{"compound": "SrPb2O2Br2", "space_group": "#2", "method": "r²SCAN+rVV10", "mass density [g/cm^3]": 6.477, "mean nearest-neighbour distance [angstrom]": 2.506, "mean separation ⟨d⟩ between bromine and its 2 closest neighbors [angstrom]": 3.021}
{"compound": "SbH4I", "space_group": "#129", "method": "HSE06+D3", "mass density [g/cm^3]": 3.942, "mean nearest-neighbour distance [angstrom]": 1.873, "lattice parameter a [angstrom]": 6.563, "length of lattice vector c [angstrom]": 4.942, "mean separation ⟨d⟩ between iodine and its 4 closest neighbors [angstrom]": 2.817}
{"compound": "CsRb2Cr3Se6", "space_group": "#8", "method": "HSE06 hybrid DFT", "mass density [g/cm^3]": 5.083, "mean nearest-neighbour distance [angstrom]": 2.785, "lattice parameter a [angstrom]": 6.691, "b-axis lattice constant [angstrom]": 11.59, "length of lattice vector c [angstrom]": 8.177, "interaxial angle β in the conventional cell [deg]": 105.8}
{"compound": "MnFe4Ge3", "space_group": "#229", "method": "DFT (PBEsol)", "mass density [g/cm^3]": 9.140, "mean nearest-neighbour distance [angstrom]": 2.446, "lattice parameter a [angstrom]": 5.649, "mean separation ⟨d⟩ between manganese and its 8 closest neighbors [angstrom]": 2.446, "mean separation ⟨d⟩ between iron and its 8 closest neighbors [angstrom]": 2.446}
{"compound": "TaNb3Co8Ga4", "space_group": "#221", "method": "DFT (PBEsol)", "mass density [g/cm^3]": 9.894, "mean nearest-neighbour distance [angstrom]": 2.543, "lattice parameter a [angstrom]": 5.878, "mean separation ⟨d⟩ between tantalum and its 8 closest neighbors [angstrom]": 2.541, "mean separation ⟨d⟩ between niobium and its 8 closest neighbors [angstrom]": 2.547}
{"compound": "Ir3RhAl12", "space_group": "#44", "method": "r2SCAN meta-GGA", "mass density [g/cm^3]": 6.832, "mean nearest-neighbour distance [angstrom]": 2.505, "lattice parameter a [angstrom]": 4.266, "b-axis lattice constant [angstrom]": 15.48, "length of lattice vector c [angstrom]": 7.386, "mean separation ⟨d⟩ between iridium and its 11 closest neighbors [angstrom]": 2.660}
{"compound": "Ti3PdPt2Ge2Si", "space_group": "#38", "method": "r2SCAN meta-GGA", "mass density [g/cm^3]": 9.811, "mean nearest-neighbour distance [angstrom]": 2.545, "lattice parameter a [angstrom]": 3.730, "b-axis lattice constant [angstrom]": 11.27, "length of lattice vector c [angstrom]": 6.550, "mean separation ⟨d⟩ between palladium and its 4 closest neighbors [angstrom]": 2.486}
{"compound": "Zn2Sn2PBi3", "space_group": "#5", "method": "DFT (PBEsol)", "mass density [g/cm^3]": 6.953, "mean nearest-neighbour distance [angstrom]": 2.537, "lattice parameter a [angstrom]": 13.93, "b-axis lattice constant [angstrom]": 6.289, "length of lattice vector c [angstrom]": 6.201, "interaxial angle β in the conventional cell [deg]": 115.6}
{"compound": "BaAlGa3O7", "space_group": "#173", "method": "HSE06 hybrid DFT", "mass density [g/cm^3]": 5.410, "mean nearest-neighbour distance [angstrom]": 1.940, "lattice parameter a [angstrom]": 5.022, "length of lattice vector c [angstrom]": 13.65, "mean separation ⟨d⟩ between gallium and its 4 closest neighbors [angstrom]": 1.889, "mean separation ⟨d⟩ between aluminum and its 4 closest neighbors [angstrom]": 1.909}
{"compound": "In3AlGa2N5As", "space_group": "#8", "method": "r2SCAN meta-GGA", "mass density [g/cm^3]": 6.075, "mean nearest-neighbour distance [angstrom]": 2.054, "lattice parameter a [angstrom]": 13.11, "b-axis lattice constant [angstrom]": 3.425, "length of lattice vector c [angstrom]": 8.336, "interaxial angle β in the conventional cell [deg]": 106.7}
{"compound": "CaMg3C6", "space_group": "#6", "method": "HSE06 hybrid DFT", "mass density [g/cm^3]": 2.252, "mean nearest-neighbour distance [angstrom]": 1.687, "lattice parameter a [angstrom]": 5.402, "b-axis lattice constant [angstrom]": 3.848, "length of lattice vector c [angstrom]": 6.567, "interaxial angle β in the conventional cell [deg]": 91.94}
{"compound": "KNaLiLaI6", "space_group": "R3", "method": "DFT (PBEsol)", "mass density [g/cm^3]": 4.042, "mean nearest-neighbour distance [angstrom]": 3.071, "lattice parameter a [angstrom]": 7.925, "length of lattice vector c [angstrom]": 21.97, "mean separation ⟨d⟩ between sodium and its 6 closest neighbors [angstrom]": 3.212, "mean separation ⟨d⟩ between lithium and its 6 closest neighbors [angstrom]": 3.003}
{"compound": "V3CrMoAl", "space_group": "#139", "method": "r2SCAN meta-GGA", "mass density [g/cm^3]": 6.661, "mean nearest-neighbour distance [angstrom]": 2.557, "lattice parameter a [angstrom]": 4.307, "length of lattice vector c [angstrom]": 17.62, "mean separation ⟨d⟩ between chromium and its 8 closest neighbors [angstrom]": 2.577, "mean separation ⟨d⟩ between molybdenum and its 8 closest neighbors [angstrom]": 2.576}
{"compound": "Pd3PtO2Cl4", "space_group": "#12", "method": "r2SCAN meta-GGA", "mass density [g/cm^3]": 5.642, "mean nearest-neighbour distance [angstrom]": 2.144, "lattice parameter a [angstrom]": 11.72, "b-axis lattice constant [angstrom]": 6.408, "length of lattice vector c [angstrom]": 6.414, "interaxial angle β in the conventional cell [deg]": 122.8}
{"compound": "Cs2CdGeSO3", "space_group": "P1", "method": "HSE06 hybrid DFT", "mass density [g/cm^3]": 4.819, "mean nearest-neighbour distance [angstrom]": 2.188, "lattice parameter a [angstrom]": 6.161, "b-axis lattice constant [angstrom]": 6.242, "length of lattice vector c [angstrom]": 6.428, "avg. NN distance (O) [angstrom]": 1.753}
{"compound": "Cs2CaCl2IBr", "space_group": "Cmcm", "method": "HSE06 hybrid DFT", "mass density [g/cm^3]": 3.430, "mean nearest-neighbour distance [angstrom]": 3.109, "lattice parameter a [angstrom]": 7.753, "b-axis lattice constant [angstrom]": 18.84, "length of lattice vector c [angstrom]": 7.737, "avg. NN distance (I) [angstrom]": 3.175}
{"compound": "MgOsO4", "space_group": "#13", "method": "r2SCAN meta-GGA", "mass density [g/cm^3]": 7.098, "mean nearest-neighbour distance [angstrom]": 1.907, "lattice parameter a [angstrom]": 4.551, "b-axis lattice constant [angstrom]": 5.601, "length of lattice vector c [angstrom]": 5.118, "interaxial angle β in the conventional cell [deg]": 92.33}
{"compound": "Ag2BiO4", "space_group": "I41/a", "method": "DFT (PBEsol)", "mass density [g/cm^3]": 8.830, "mean nearest-neighbour distance [angstrom]": 2.110, "lattice parameter a [angstrom]": 5.993, "length of lattice vector c [angstrom]": 10.24, "mean separation ⟨d⟩ between silver and its 4 closest neighbors [angstrom]": 2.061}
{"compound": "Ba6Au3AsP2", "space_group": "#71", "method": "r2SCAN meta-GGA", "mass density [g/cm^3]": 6.944, "mean nearest-neighbour distance [angstrom]": 3.410, "lattice parameter a [angstrom]": 5.592, "b-axis lattice constant [angstrom]": 7.910, "length of lattice vector c [angstrom]": 16.78, "mean separation ⟨d⟩ between phosphorus and its 8 closest neighbors [angstrom]": 3.410}
{"compound": "Ti5Se3S", "space_group": "#8", "method": "r2SCAN meta-GGA", "mass density [g/cm^3]": 5.277, "mean nearest-neighbour distance [angstrom]": 2.536, "lattice parameter a [angstrom]": 13.59, "b-axis lattice constant [angstrom]": 3.461, "length of lattice vector c [angstrom]": 9.524, "interaxial angle β in the conventional cell [deg]": 134.4}
{"compound": "Co4Hf2Si3Ge", "space_group": "#38", "method": "r2SCAN meta-GGA", "mass density [g/cm^3]": 9.334, "mean nearest-neighbour distance [angstrom]": 2.345, "lattice parameter a [angstrom]": 5.260, "b-axis lattice constant [angstrom]": 5.259, "length of lattice vector c [angstrom]": 9.641, "mean separation ⟨d⟩ between silicon and its 5 closest neighbors [angstrom]": 2.242}
{"compound": "Au3TaS4", "space_group": "#215", "method": "HSE06 hybrid DFT", "mass density [g/cm^3]": 7.051, "mean nearest-neighbour distance [angstrom]": 2.402, "lattice parameter a [angstrom]": 5.963, "mean separation ⟨d⟩ between sulfur and its 4 closest neighbors [angstrom]": 2.467}
{"compound": "Cr4FeIr4", "space_group": "#44", "method": "r2SCAN meta-GGA", "remark": "doubtful: two programs disagree under PBEsol", "mass density [g/cm^3]": 15.11, "mean nearest-neighbour distance [angstrom]": 2.552, "mean separation ⟨d⟩ between iron and its 12 closest neighbors [angstrom]": 2.594}
{"compound": "Ga4SeS3Te2", "space_group": "#8", "method": "r2SCAN meta-GGA", "mass density [g/cm^3]": 4.401, "mean nearest-neighbour distance [angstrom]": 2.369, "lattice parameter a [angstrom]": 12.46, "b-axis lattice constant [angstrom]": 7.194, "length of lattice vector c [angstrom]": 7.174, "interaxial angle β in the conventional cell [deg]": 123.7}